First-principles data

We ran DFT-r2SCAN on L11 PtCu (pressurized to 15 GPa) and found that its cell volume per atom is 12.8 Å^3/atom. We ran DFT-r2SCAN on Li2PdSb [F-43m] and found that its cell volume per atom is 15.9 Å^3/atom.